Computed values

With HSE06, we obtain for ordered CdTe$_{0.5}$Se$_{0.5}$ [P$\bar{4}$m2, no. 115] a theoretical minimum direct band gap of 1.266 eV.

Experiment gives In0.5Al0.5N (alloy, wurtzite, P63mc) an optical gap of 2.56 eV (film, sputtered on sapphire, degenerate n-type 10^20-10^21 cm-3, Burstein-Moss shifted). Calculations on ordered In$_{0.5}$Al$_{0.5}$N [Pna2$_1$, no. 33] with LAK yield a theoretical minimum direct band gap of 2.412 eV.

Calculations on ordered K$_{0.75}$Rb$_{0.25}$F [Cmmm, no. 65] with HSE06@PBE yield a theoretical minimum direct band gap of 7.881 eV.

Calculations on LiF2H [R-3m] with PBE0@PBE yield a theoretical minimum direct band gap of 11.12 eV.

With r²SCAN+rVV10, we obtain for In5Ga3Te3Se5 [Cm] a theoretical minimum direct band gap of 0.504 eV.

Calculations on Zn$_5$HgS$_6$ [P3m1, no. 156] (in the unit cell of Cd$_5$HgS$_6$) with HSE06@PBE yield a theoretical minimum direct band gap of 1.486 eV.

In experiments on GaAs0.75Sb0.25 (alloy, F-43m), the band gap is 1.08 eV (film, 300 K, photoemission). With HSE06, we obtain for ordered GaAs$_{0.75}$Sb$_{0.25}$ [Pmm2, no. 25] a theoretical minimum direct band gap of 0.969 eV.

Calculations on LaYSe3 [P3m1] with HSE06@PBE yield a theoretical minimum direct band gap of 2.563 eV.

In experiments on AlP (F-43m), the smallest direct gap is 3.63 eV (zincblende, at zone centre, extrapolated to 0 K). Calculations on zinc-blende AlP [F$\bar{4}$3m, no. 216] with GLLB-SC yield a theoretical minimum direct band gap of 4.739 eV.

With HSE06@PBE, we obtain for Na2S [Pnma] a theoretical minimum direct band gap of 3.217 eV.

With r²SCAN+D3(BJ), we obtain for BiSbSe$_3$ [Cm, no. 8] a theoretical minimum direct band gap of 0.405 eV.

With PBEsol, we obtain for Y$_3$Sc$_4$GaN$_8$ [Pmmm, no. 47] (under uniaxial strain of -2% in the [100] direction) (remark: doubtful: the gap is so narrow that the bands may be crossed or inverted) a theoretical minimum direct band gap of 0.019 eV.